1. NiCo2Zr2 (Immm, #71): PBEsol formation energy per atom -0.36 eV atom⁻¹
2. In7N3As3Sb (Imm2, #44): LDA (remark: doubtful: it includes the strain energy of another functional's geometry) formation energy per atom -0.06 eV atom⁻¹
3. W5MgSe8 (F-43m, #216): r²SCAN formation energy per atom -0.09 eV atom⁻¹
4. SnPdSe4 (P21/c, #14): MACE-MPA-0 (machine-learned potential) (remark: doubtful: it includes the strain energy of another functional's geometry) formation energy per atom -0.23 eV atom⁻¹
5. Sn2NbTaZrHf (Ama2, #40): mBEEF (remark: doubtful: it includes the strain energy of another functional's geometry) formation energy per atom -0.38 eV atom⁻¹
6. Y2TaN3O (Immm): LAK (remark: doubtful: it includes the strain energy of another functional's geometry) formation energy per atom -1.96 eV atom⁻¹
7. C10H4F2O2S (Pnma, #62): r2SCAN+D3(BJ) formation energy per atom -0.32 eV atom⁻¹
8. Co2PdFe4Mn (Pmmm, #47): MACE-MPA-0 (machine-learned potential) formation energy per atom 0.04 eV atom⁻¹
9. Cd2AlAg3Ba3Ge6 (F222, #22): optB88-vdW (remark: doubtful: it includes the strain energy of another functional's geometry) formation energy per atom -0.41 eV atom⁻¹
10. Ni2Pt2Co3Ru3 (P4mm, #99): MACE-MPA-0 (machine-learned potential) formation energy per atom 0.07 eV atom⁻¹
11. CdLi2SiS4 (I-42m, #121): r²SCAN formation energy per atom -1.14 eV atom⁻¹
12. SnHfS3Se (Pm, #6): r2SCAN+D3(BJ) formation energy per atom -1.11 eV atom⁻¹
13. Fe2ZnAl (I4/mmm), spins ferromagnetic: r²SCAN formation energy per atom -0.10 eV atom⁻¹
14. NiTa2O6 (P-421m): r²SCAN formation energy per atom -2.70 eV atom⁻¹
15. MgGaBSe2STe (P1): r²SCAN formation energy per atom -0.66 eV atom⁻¹
16. ScAgMgSe3 (Cm, #8): r²SCAN formation energy per atom -1.23 eV atom⁻¹
17. CuPt-ordered In0.5Ga0.5Sb: PBEsol+D3 (remark: doubtful: it includes the strain energy of another functional's geometry) formation energy per atom -0.08 eV atom⁻¹
18. ordered Cd0.4Zn0.6Se (I-4m2, #119): SG4 (remark: doubtful: it includes the strain energy of another functional's geometry) formation energy per atom -0.57 eV atom⁻¹
19. Mn4CrNb5 (P4/mmm, #123): vdW-DF2 (remark: doubtful: it includes the strain energy of another functional's geometry) formation energy per atom -0.08 eV atom⁻¹
20. SrTaF7 (P21/m): PBEsol formation energy per atom -3.52 eV atom⁻¹
21. Ti3HfSi2Ge2 (Pm, #6): LDA (remark: doubtful: it includes the strain energy of another functional's geometry) formation energy per atom -0.78 eV atom⁻¹
22. Ta4NbMo5 (P4/mmm): TPSS (remark: doubtful: it includes the strain energy of another functional's geometry) formation energy per atom -0.17 eV atom⁻¹
23. Pb5SnZnSe7 (R3m): PBEsol formation energy per atom -0.48 eV atom⁻¹
24. AgAuS (P1), P1 order with 62% unlike pairs: PET-OMat-S+D3(BJ) (machine-learned potential) formation energy per atom -0.04 eV atom⁻¹